When a Se-on-O substitution (Se(O)) (site 9 of 9) in monoclinic Ba2V3O9 in No. 4 (on 1 of 18 sublattice sites) is calculated with LC-ωPBE, the theoretical max. energy gap near EF is 8.031 eV, the theoretical HOMO-LUMO gap is 8.031 eV, the total spin magnetic moment of the cell is 2 μB and the maximum site-projected spin moment is 0.791 μB.

We ran HSE06 on a neutral S vacancy (site 1 of 3) in Ag2SbBS4 in Pmn21 (32-atom cell) and found that its theoretical max. energy gap near EF is 1.397 eV and its theoretical HOMO-LUMO gap is 1.397 eV.